With rev-vdW-DF2, we obtain for W(C₂H₄)Br* dissociation into WBr* and C₂H₄* on W(110) a W-C distance in the transition state (breaking bond) of 3.65 Å, a magnitude of the transition state's imaginary frequency (rigid slab) of 56 cm-1, a net Bader charge on the adsorbate in the transition state of -1.01 e and a zero-point correction to the forward barrier of -0.02 eV.